DFT results

CHGNet 0.3.0 (machine-learned potential) gives Ni4O8Sr (space group R-3m, rhombohedral) a shear modulus (Hill average) of 10.70 GPa, a Young's modulus (Hill average) of 29.88 GPa, an elastic constant C11 of 87.28 GPa, an elastic constant C12 of 53.52 GPa, an elastic constant C13 of 23.76 GPa and an elastic constant C33 of 67.61 GPa.

SevenNet-l3i5 (machine-learned potential) gives EuGe2NiSn (space group I4mm, tetragonal) a shear modulus (Hill average) of 18.50 GPa, a Young's modulus (Hill average) of 51.27 GPa, an elastic constant C11 of 107.0 GPa, an elastic constant C12 of 58.51 GPa, an elastic constant C13 of 60.31 GPa and an elastic constant C33 of 100.7 GPa.

MACE-MPA-0 (machine-learned potential) gives Au2InSn (space group R-3m, rhombohedral) (remark: doubtful: it relaxed to a cell whose proportions differ from the given one's by over 8%) a shear modulus (Hill average) of 8.84 GPa, a Young's modulus (Hill average) of 25.16 GPa, an energy relative to the Pmmn structure of 51.32 meV/atom, a Poisson's ratio (Hill average) of 0.424, a longitudinal speed of sound in a polycrystal of 2.474 km/s and a transverse speed of sound in a polycrystal of 0.901 km/s.

EAM (force field) gives Co4Cu3 (space group I4/mmm) (on the lattice of Co4Pt3) a shear modulus (Hill average) of 29.54 GPa, a Young's modulus (Hill average) of 80.68 GPa, an elastic constant C11 of 130.8 GPa, an elastic constant C12 of 63.80 GPa, an elastic constant C13 of 101.9 GPa and an elastic constant C33 of 134.6 GPa.

DFT (LDA) gives F2HK (space group C2/m, monoclinic) (in the TlHF2 lattice) a shear modulus (Hill average) of 9.03 GPa, a Young's modulus (Hill average) of 22.75 GPa, a Poisson's ratio (Hill average) of 0.260, a longitudinal speed of sound in a polycrystal of 3.906 km/s and a transverse speed of sound in a polycrystal of 2.225 km/s.

PET-MAD-S 1.6 (machine-learned potential) gives BaRa2Sc3Si3H3 (space group R3) a shear modulus (Hill average) of 17.48 GPa, a Young's modulus (Hill average) of 45.41 GPa, an elastic constant C11 of 86.92 GPa, an elastic constant C12 of 49.88 GPa, an elastic constant C13 of 27.81 GPa and an elastic constant C33 of 29.41 GPa.

DFT-PBEsol gives ordered Sn0.5Si6.5Pb (space group P-42m, tetragonal) (in the SnGe2Si13 lattice) a shear modulus (Hill average) of 41.83 GPa, a Young's modulus (Hill average) of 110.7 GPa, an elastic constant C11 of 147.7 GPa, an elastic constant C12 of 82.87 GPa, an elastic constant C13 of 83.96 GPa and an elastic constant C33 of 144.8 GPa.

Stillinger-Weber (force field) gives Hg3ZnS2Se2 (space group P3m1) a shear modulus (Hill average) of 23.96 GPa, a Young's modulus (Hill average) of 64.03 GPa, an elastic constant C11 of 98.76 GPa, an elastic constant C12 of 51.24 GPa, an elastic constant C13 of 45.28 GPa and an elastic constant C33 of 104.6 GPa.

PET-OMAD-S (machine-learned potential) predicts that CuRu3Ti4 (space group C2/m, monoclinic) has a shear modulus (Hill average) of 75.27 GPa, a Young's modulus (Hill average) of 198.7 GPa, a highest zone-centre vibration of the computed cell of 291.4 cm⁻¹, an energy relative to the Pmmm order of -0.354 meV/atom, a Poisson's ratio (Hill average) of 0.320 and a longitudinal speed of sound in a polycrystal of 5.881 km/s.

MACE-MPA-0+D3(BJ) (machine-learned potential) predicts that CCl2La2 (space group P-3m1, trigonal) has a shear modulus (Hill average) of 15.24 GPa, a Young's modulus (Hill average) of 39.61 GPa, an elastic constant C11 of 70.20 GPa, an elastic constant C12 of 41.10 GPa, an elastic constant C13 of 16.73 GPa and an elastic constant C33 of 36.35 GPa.

DFT-PBEsol predicts that Al2Bi3Ga (space group P3m1, trigonal) has a shear modulus (Hill average) of 21.10 GPa, a Young's modulus (Hill average) of 54.36 GPa, an elastic constant C11 of 75.09 GPa, an elastic constant C12 of 29.03 GPa, an elastic constant C13 of 24.73 GPa and an elastic constant C33 of 77.83 GPa.

N12 predicts that BrCs2F2I3 (space group I4mm, tetragonal) has a shear modulus (Hill average) of 2.54 GPa, a Young's modulus (Hill average) of 7.01 GPa, an elastic constant C11 of 11.73 GPa, an elastic constant C12 of 7.46 GPa and an elastic constant C13 of 4.84 GPa.

MACE-MPA-0+D3(BJ) (machine-learned potential) predicts that BrNTi (space group R-3m, rhombohedral) (in the ZrNBr lattice) has a shear modulus (Hill average) of 13.67 GPa, a Young's modulus (Hill average) of 33.19 GPa, an elastic constant C11 of 71.03 GPa, an elastic constant C12 of 33.73 GPa, an elastic constant C33 of 13.49 GPa and an elastic constant C44 of 10.85 GPa.

PET-OMat-S (machine-learned potential) gives Al4MgRh5 (space group P4/mmm, tetragonal) a shear modulus (Hill average) of 97.26 GPa, a Young's modulus (Hill average) of 244.6 GPa, an elastic constant C11 of 304.3 GPa, an elastic constant C12 of 109.0 GPa, an elastic constant C13 of 102.8 GPa and an elastic constant C33 of 275.2 GPa.

PET-OMAD-S (machine-learned potential) gives ZrIr2Au (space group P4/mmm) a shear modulus (Hill average) of 126.3 GPa, a Young's modulus (Hill average) of 322.2 GPa, an elastic constant C11 of 378.1 GPa, an elastic constant C12 of 165.9 GPa, an elastic constant C13 of 173.7 GPa and an elastic constant C33 of 374.7 GPa.

optPBE-vdW predicts that LiPSr (space group P63/mmc, hexagonal) (in the SrLiAs lattice) has a shear modulus (Hill average) of 30.50 GPa, a Young's modulus (Hill average) of 70.01 GPa, an elastic constant C11 of 79.56 GPa, an elastic constant C12 of 14.25 GPa and an elastic constant C13 of 13.39 GPa.